- Zr₂Hf₃Ir (space group R-3m): HSEsol computed energy gap 0.00 eV
- Ga₆AlAs₇ (space group I-4m2): HSE computed energy gap 1.52 eV
- potassium dichloroiodate (KICl₂) (space group R-3m): HSE computed energy gap 3.36 eV
- Ti₆C₃N₂ (space group C2/m): WC computed energy gap 0.00 eV
- BaZrAs₂O₈ (space group C2/m): r²SCAN computed energy gap 4.51 eV
- In2AlP2As (space group I-4m2), -0.8% biaxial strain in the (001) plane: HSE computed energy gap 1.74 eV
- zirconium disulfide (ZrS₂) (space group R-3m): HSE06+D3(BJ) computed energy gap 1.59 eV [experiment: ZrS2 (P-3m1): band gap 1.82 eV]
- YNiAuZn (space group R3m), +0.75% biaxial strain in the (0001) plane: PBEsol+DMFT computed energy gap 0.00 eV
- Cu2InGaS4 (space group I-4): HSE computed energy gap 1.71 eV
- TaZrMn₄ (space group F-43m), fixed HfZrMn₄ cell: LDA computed energy gap 0.00 eV
- Si₅C (space group P-6m2), -3% axial strain along [1-100] at fixed cross-section: SCAN computed energy gap 0.00 eV
- MgMnO₂ (space group P4/mmm): PBEsol+DMFT (remark: not the ground state) computed energy gap 3.15 eV
- lithium metathioborate (LiBS₂) (space group I-42d): HSE computed energy gap 3.36 eV
- Ba₂CdIn₂O₆ (space group C2/m): BEEF-vdW computed energy gap 1.02 eV
- In₅N₂PAs₂ (space group R3m), +1.6% isotropic strain within the (0001) plane: GGA-PBEsol computed energy gap 0.00 eV
- carbon dioxide (CO₂) (space group R-3m), at 6 GPa: DD-PBE0 (remark: doubtful: the step to a band edge, which was taken from another method's bands, may not hold here) computed energy gap 11.35 eV
- orthorhombic magnesium metasilicate perovskite: HSE computed energy gap 8.05 eV [experiment: MgSiO3 (enstatite, Pbca): band gap 8.8 eV (300 K, normal-incidence specular reflectance)]
- K₂PbHfTe₄ (space group P2/m): HSE computed energy gap 0.91 eV
- LuAuGe (space group P6₃mc), +2% axial strain along [1-100] at fixed cross-section: N12 computed energy gap 0.00 eV
- Mg₃Zn₃S₂Te₄ (space group P3m1), fixed Cd₃Zn₃S₂Te₄ cell: r²SCAN computed energy gap 0.98 eV
- Ca₂AuMg (space group P4/mmm), fixed Ca₂AuAg cell: HISS+SOC computed energy gap 0.00 eV
- LuTaAs₂ (space group P6₃/mmc): HISS computed energy gap 0.00 eV
- HfSnGe₂O₈ (space group Pmmm): evGW0@r²SCAN computed energy gap 3.64 eV
- LaAu₂Sn₂ (space group P2₁/m): TPSS computed energy gap 0.00 eV
- HfPtSSe₃ (space group P3m1): TASK computed energy gap 0.93 eV
- PbFe2I6 (space group C2/m): HSE computed energy gap 2.84 eV
- ZrTa2Rh9 (space group P-3m1): HSE03 computed energy gap 0.00 eV
- Ga₄AlP₃As₂ (space group R3m), +3% isotropic strain within the (10-10) plane: r²SCAN computed energy gap 1.15 eV
- MgHgSi₂As₄ (space group I-4), fixed MgHgSi₂P₄ cell: r²SCAN computed energy gap 1.56 eV
- CaGeIn4O8 (space group R3m): HISS computed energy gap 2.36 eV
- MoSi2-type FeAl2 (space group I4/mmm): r²SCAN computed energy gap 0.32 eV
- zinc blende lead sulfide: N12-SX computed energy gap 1.41 eV [experiment: PbS (galena, Fm-3m): band gap 0.4 eV]